DFT results

compound  system  theory  remark  result
bare TiN(100)  reaction AlMe2(OiPr) → C5H12AlO* + H* (by C-H scission, on the surface's metal atoms; AlMe2(OiPr) = isopropoxodimethylaluminium), 1.16 nm² cell, gas at 10 Pa  transition-state theory on rev-vdW-DF2//r2SCAN+rVV10  this method missed its lab check on sticking probabilities; assumes that the H is carried off  log10 of the net rate per site in s⁻¹, ignoring competing reactions (150 °C) -8.6; log10 of the net rate per site in s⁻¹, ignoring competing reactions (250 °C) -4.5; log10 of the net rate per site in s⁻¹, ignoring competing reactions (350 °C) -1.8; log10 of the net rate per site in s⁻¹, ignoring competing reactions (450 °C) 0.1
bare ruthenium(0001)  reaction MoO2Cl2 → MoOCl2* + O* at a full inhibitor layer of acetic acid (bound by AcOH → C2H3O2* + ½ H2; 7.6 per nm²), 1.57 nm² cell, gas at 10 Pa  transition-state theory on optB88-vdW//r2SCAN+rVV10  not checked against measurements; the adsorbed precursor is ionized, so this holds only at about one per cell; the inhibitors move aside, over an unknown barrier; the product can fall back, so it assumes a further step that takes 1 s; with estimated vibrations  log10 of the net rate per site in s⁻¹, ignoring competing reactions (250 °C) -27.1; log10 of the net rate per site in s⁻¹, ignoring competing reactions (400 °C) -24.1; log10 of the net rate per site in s⁻¹, ignoring competing reactions (550 °C) -22.1
a-Al2O3 with a surface OH coverage of 7.2 per nm²  reaction C3H9OSi* + H2 → C3H10OSi + H* at a full inhibitor layer of hexamethyldisilazane (bound by SiMe3(NHSiMe3) + H* → SiC3H9* + SiC3H11N; 2.7 per nm²), 1.11 nm² cell, gas at 10 Pa  transition-state theory on optB88-vdW//r2SCAN+rVV10  r2SCAN+rVV10 missed its lab check on layers' densities and losses; one patch of a glass that a learned potential made; the slab has a lower form  log10 of the net rate per site in s⁻¹, ignoring competing reactions (150 °C) -21.2; log10 of the net rate per site in s⁻¹, ignoring competing reactions (250 °C) -15.6; log10 of the net rate per site in s⁻¹, ignoring competing reactions (350 °C) -12.1; log10 of the net rate per site in s⁻¹, ignoring competing reactions (450 °C) -9.9
amorphous Si3N4 with 4.3 NH2 and 4.3 NH per nm²  reaction N-H* + Ru(tmm)(CO)3 → N-Ru(CO)3(tmm·H)* (Ru(tmm)(CO)3 = tricarbonyl(trimethylenemethane)ruthenium) at a full inhibitor layer of dichlorodimethylsilane (bound by SiMe2Cl2 + H* → SiC2H6Cl* + HCl; 2.6 per nm²), 1.16 nm² cell, gas at 10 Pa  transition-state theory on ωB97M-V//r2SCAN+rVV10  not checked against measurements; from a constrained structure, not a true saddle; its edge-sharing tetrahedra may be unusually reactive; one patch of a glass that a learned potential made; the product can fall back, so it assumes a further step that takes 1 s; the slab has a lower form; with estimated vibrations  log10 of the net rate per site in s⁻¹, ignoring competing reactions (150 °C) -36.3; log10 of the net rate per site in s⁻¹, ignoring competing reactions (250 °C) -31.9; log10 of the net rate per site in s⁻¹, ignoring competing reactions (350 °C) -29.0
a-HfO2 with a surface OH coverage of 6.7 per nm²  reaction O-[C3H7Cl2Si]* + HfCp(NMe2)3 → O-Hf(C5H5)(NMe2)2* + [C3H7Cl2Si]NMe2 (HfCp(NMe2)3 = (cyclopentadienyl)tris(dimethylamido)hafnium) at a full inhibitor layer of trichloro(propyl)silane (bound by Si(nPr)Cl3 + H* → SiC3H7Cl2* + HCl; 2.5 per nm²), 1.19 nm² cell, gas at 10 Pa  transition-state theory on HSE06-D3(BJ)//r2SCAN+rVV10  not checked against measurements; from a constrained structure, not a true saddle; one patch of a glass that a learned potential made; the final products' energy is unknown; with estimated vibrations  log10 of the net rate per site in s⁻¹, ignoring competing reactions (150 °C) -42.9; log10 of the net rate per site in s⁻¹, ignoring competing reactions (250 °C) -36.1; log10 of the net rate per site in s⁻¹, ignoring competing reactions (350 °C) -31.5
a-SiO2 with a surface OH coverage of 4.1 per nm²  reaction O-H* + Mo(C6H6)2 → O-Mo(C6H6)(C6H6·H)* at a full inhibitor layer of acetic acid (bound by AcOH + OH* → C2H3O2* + H2O; 3.4 per nm²), 1.45 nm² cell, gas at 10 Pa  transition-state theory on r2SCAN+rVV10  not checked against measurements; a structure isn't fully relaxed; one patch of a glass that a learned potential made; the product can fall back, so it assumes a further step that takes 1 s; the slab has a lower form; with estimated vibrations  log10 of the net rate per site in s⁻¹, ignoring competing reactions (150 °C) -29.5; log10 of the net rate per site in s⁻¹, ignoring competing reactions (250 °C) -26.5; log10 of the net rate per site in s⁻¹, ignoring competing reactions (350 °C) -24.5
bare molybdenum(110)  reaction MoO2Cl2 → MoOCl2* + O* at a full inhibitor layer of methanesulfonic acid (bound by MeSO3H → CH3SO3* + ½ H2; 5.9 per nm²), 1.54 nm² cell, gas at 10 Pa  transition-state theory on rev-vdW-DF2//r2SCAN+rVV10  not checked against measurements; an inhibitor lifts off the surface, over an unknown barrier; from a constrained structure, not a true saddle; includes a rearrangement of the surface; the inhibitors move aside, over an unknown barrier; the product can fall back, so it assumes a further step that takes 1 s; the top may be a constrained point on the way into the layer; with estimated vibrations  log10 of the net rate per site in s⁻¹, ignoring competing reactions (250 °C) -9.9; log10 of the net rate per site in s⁻¹, ignoring competing reactions (400 °C) -10.9; log10 of the net rate per site in s⁻¹, ignoring competing reactions (550 °C) -11.5
bare copper(111)  reaction CoCp2 → Co(C5H5)* + C5H5* (CoCp2 = bis(cyclopentadienyl)cobalt) at a full inhibitor layer of acetylacetone (enol) (bound by Hacac → C5H7O2* + ½ H2; 2.7 per nm²), less one molecule per cell,, 1.48 nm² cell, gas at 10 Pa  transition-state theory on r2SCAN+rVV10  not checked against measurements; an unconfirmed saddle; the inhibitors move aside, over an unknown barrier; with estimated vibrations  log10 of the net rate per site in s⁻¹, ignoring competing reactions (150 °C) -6.1; log10 of the net rate per site in s⁻¹, ignoring competing reactions (250 °C) -4.8; log10 of the net rate per site in s⁻¹, ignoring competing reactions (350 °C) -4.3
bare W(110)  reaction Hf(OiPr)4 → C12H27HfO4* + H* (by C-H scission; Hf(OiPr)4 = tetraisopropoxohafnium) at a full inhibitor layer of butanethiol (bound by BuSH → C4H9* + S* + ½ H2; 2.7 per nm²), 1.48 nm² cell, gas at 10 Pa  transition-state theory on rev-vdW-DF2//r2SCAN+rVV10  not checked against measurements; an unconfirmed saddle; assumes that the H is carried off; its electronic state is in doubt; with estimated vibrations  log10 of the net rate per site in s⁻¹, ignoring competing reactions (150 °C) -11.3; log10 of the net rate per site in s⁻¹, ignoring competing reactions (250 °C) -10.4; log10 of the net rate per site in s⁻¹, ignoring competing reactions (350 °C) -9.8
silicon (100) surface, 2×1 dimer reconstruction, with one hydrogen atom on each dimer atom  reaction Si-H* + MoO2Cl2 → Si-Cl* + MoHO2Cl at a full inhibitor layer of butylphosphonic acid (bound by BuPO3H2 + H* → PC4H10O3* + H2; 5.1 per nm²), 1.18 nm² cell, gas at 10 Pa  transition-state theory on optB88-vdW//r2SCAN+rVV10  not checked against measurements; a higher saddle may lie on the way; from a constrained structure, not a true saddle; the true top may be higher; with estimated vibrations  log10 of the net rate per site in s⁻¹, ignoring competing reactions (250 °C) -24.0; log10 of the net rate per site in s⁻¹, ignoring competing reactions (400 °C) -18.7; log10 of the net rate per site in s⁻¹, ignoring competing reactions (550 °C) -15.3